Formula & Symmetry & Case & Method & Remark & Result \\
\hline
RuCo2Ni2 & C2/m & - & HSEsol & - & mean density of states in a window of roughly ±0.4 eV centred on E$_F$ 0.516 states/eV per atom; spin polarization near the Fermi level -47.80 %; maximum spin magnetic moment on a single atom 2.111 Bohr magnetons \\
Nb$_5$TaN$_6$ & P$\bar{6}$2m & - & DFT-PBEsol & - & mean density of states in a window of roughly ±0.4 eV centred on E$_F$ 0.211 states/eV per atom; Voigt–Reuss–Hill shear modulus 216.2 GPa; polycrystalline Young's modulus (Hill) 536.7 GPa; largest normal-mode wavenumber at the simulation cell's Brillouin-zone center 663.4 cm-1; mixing enthalpy with respect to P63/mmc NbN and P63/mmc TaN -2.707 meV/atom; ν$_{VRH}$ 0.241 \\
ZrTa3SiGe3Te4 & Cm & - & r²SCAN+D3(BJ) & - & mean density of states in a window of roughly ±0.4 eV centred on E$_F$ 0.378 states/eV per atom; largest normal-mode wavenumber at the simulation cell's Brillouin-zone center 355.3 cm-1; mixing enthalpy with respect to I4mm ZrTa$_3$Si$_4$Te$_4$ and I4mm ZrTa$_3$Ge$_4$Te$_4$ 1.978 meV/atom \\
Nb8Ni3Ru & C2/m & - & DFT-r2SCAN & - & mean density of states in a window of roughly ±0.4 eV centred on E$_F$ 0.950 states/eV per atom \\
Ga6N3PAs2 & P31m & - & AM05 & - & mean density of states in a window of roughly ±0.4 eV centred on E$_F$ 0.105 states/eV per atom \\
AlTaCd$_2$B$_8$ & P6/mmm & fixed Mg$_2$TaAlB$_8$ cell & rev-vdW-DF2 & - & mean density of states in a window of roughly ±0.4 eV centred on E$_F$ 0.161 states/eV per atom \\
VTa$_3$C$_4$ & Pm$\bar{3}$m & - & DFT-PBEsol & - & mean density of states in a window of roughly ±0.4 eV centred on E$_F$ 0.435 states/eV per atom; Voigt–Reuss–Hill shear modulus 219.3 GPa; polycrystalline Young's modulus (Hill) 540.4 GPa; largest normal-mode wavenumber at the simulation cell's Brillouin-zone center 665.0 cm-1; mixing enthalpy with respect to Fm$\bar{3}$m TaC and Fm$\bar{3}$m VC 33.20 meV/atom; ν$_{VRH}$ 0.232 \\
PdIn & R-3m & - & DFT (LDA) & - & mean density of states in a window of roughly ±0.4 eV centred on E$_F$ 0.344 states/eV per atom \\
MgCdSc8Zr2 & I4/mmm & +1.6% biaxial strain in the (110) plane & DFT-r2SCAN & - & mean density of states in a window of roughly ±0.4 eV centred on E$_F$ 1.353 states/eV per atom; strain-induced change in total energy 4.967 meV/atom; avg. in-plane stress (+ = tension) 2.007 GPa \\
Pb$_5$SnSi$_2$ & I$\bar{4}$ & - & AM05 & - & mean density of states in a window of roughly ±0.4 eV centred on E$_F$ 0.204 states/eV per atom \\
Sn$_4$CuPd & P4/mmm & - & DFT-r2SCAN & - & mean density of states in a window of roughly ±0.4 eV centred on E$_F$ 0.379 states/eV per atom; largest normal-mode wavenumber at the simulation cell's Brillouin-zone center 159.7 cm-1 \\
InCo$_2$Sc & Cmmm & - & r²SCAN+rVV10 & - & mean density of states in a window of roughly ±0.4 eV centred on E$_F$ 0.422 states/eV per atom \\
MoTaS$_4$ & P1 & - & rVV10 & - & mean density of states in a window of roughly ±0.4 eV centred on E$_F$ 0.512 states/eV per atom; largest normal-mode wavenumber at the simulation cell's Brillouin-zone center 383.8 cm-1 \\
D022 Al$_3$Ti & - & - & DFT-r2SCAN & - & mean density of states in a window of roughly ±0.4 eV centred on E$_F$ 0.426 states/eV per atom; largest normal-mode wavenumber at the simulation cell's Brillouin-zone center 364.7 cm-1 \\
InAl$_2$Se$_2$S$_2$ & Cm & - & DFT-r2SCAN & - & mean density of states in a window of roughly ±0.4 eV centred on E$_F$ 0.211 states/eV per atom; largest normal-mode wavenumber at the simulation cell's Brillouin-zone center 339.5 cm-1 \\
PbSi2 & P2/m & on the lattice of SnSi2 & TASK & - & mean density of states in a window of roughly ±0.4 eV centred on E$_F$ 0.101 states/eV per atom \\
BaSi$_2$ & P6$_3$/mmc & - & AM05 & - & mean density of states in a window of roughly ±0.4 eV centred on E$_F$ 0.305 states/eV per atom \\
Ni$_2$PtCoN & P4/mmm & - & DFT (LDA) & not the ground state & mean density of states in a window of roughly ±0.4 eV centred on E$_F$ 1.442 states/eV per atom; maximum spin magnetic moment on a single atom 0.941 Bohr magnetons \\
AlGa$_2$HgY & F222 & - & vdW-DF3-opt2 & - & mean density of states in a window of roughly ±0.4 eV centred on E$_F$ 0.377 states/eV per atom \\
AuAgTa$_2$Zr$_2$ & P4mm & - & SOGGA11 & - & mean density of states in a window of roughly ±0.4 eV centred on E$_F$ 0.857 states/eV per atom; mixing enthalpy with respect to P4/nmm ZrTaAg and P4/nmm ZrTaAu 0.118 meV/atom \\
Mg$_2$CaSr$_7$Ba$_2$ & I4mm & - & DFT-PBEsol & - & mean density of states in a window of roughly ±0.4 eV centred on E$_F$ 1.343 states/eV per atom; Voigt–Reuss–Hill shear modulus 7.95 GPa; polycrystalline Young's modulus (Hill) 19.96 GPa; largest normal-mode wavenumber at the simulation cell's Brillouin-zone center 173.2 cm-1; mixing enthalpy with respect to P4/mmm BaCa$_4$Mg and P4/mmm BaSr$_4$Mg 1.337 meV/atom; ν$_{VRH}$ 0.256 \\
Fe2P-type Pt2Ge & P-62m & - & DFT-HSE06 & - & mean density of states in a window of roughly ±0.4 eV centred on E$_F$ 0.171 states/eV per atom \\
Hf4GeC3 & Pm-3m & - & WC & - & mean density of states in a window of roughly ±0.4 eV centred on E$_F$ 0.168 states/eV per atom \\
GaIn$_3$N$_2$SbAs & Cm & - & DFT-HSE06 & - & mean density of states in a window of roughly ±0.4 eV centred on E$_F$ 0.063 states/eV per atom; mixing enthalpy with respect to Cm In$_3$GaN$_2$As$_2$ and Cm In$_3$GaN$_2$Sb$_2$ -4.097 meV/atom \\
Al$_2$Ru & I4/mmm & - & DFT-r2SCAN & - & mean density of states in a window of roughly ±0.4 eV centred on E$_F$ 0.174 states/eV per atom \\
Zr3AlCN & P-3m1 & - & SCAN+rVV10 & - & mean density of states in a window of roughly ±0.4 eV centred on E$_F$ 0.368 states/eV per atom \\
CrNiP & P-62m & - & HSEsol & - & mean density of states in a window of roughly ±0.4 eV centred on E$_F$ 0.179 states/eV per atom; spin polarization near the Fermi level 22.12 %; maximum spin magnetic moment on a single atom 3.244 Bohr magnetons \\
Ru$_4$La$_4$Si$_3$Ge & I4mm & - & DFT-HSE06 & - & mean density of states in a window of roughly ±0.4 eV centred on E$_F$ 0.555 states/eV per atom \\
In$_2$PbBaN$_2$ & Imma & - & WC & - & mean density of states in a window of roughly ±0.4 eV centred on E$_F$ 0.330 states/eV per atom \\
HfTe$_2$ & C2/m & - & DFT-PBEsol & - & mean density of states in a window of roughly ±0.4 eV centred on E$_F$ 0.283 states/eV per atom \\
C40 VSi$_2$ & P6$_2$22 & - & DFT-HSE06 & - & mean density of states in a window of roughly ±0.4 eV centred on E$_F$ 0.324 states/eV per atom; largest normal-mode wavenumber at the simulation cell's Brillouin-zone center 449.1 cm-1 \\
Zn$_3$VNb$_2$Ti$_6$ & Cmmm & +2.4% biaxial strain parallel to (001) & SOGGA11 & - & mean density of states in a window of roughly ±0.4 eV centred on E$_F$ 1.399 states/eV per atom; strain-induced change in total energy 5.893 meV/atom; avg. in-plane stress (+ = tension) 2.651 GPa \\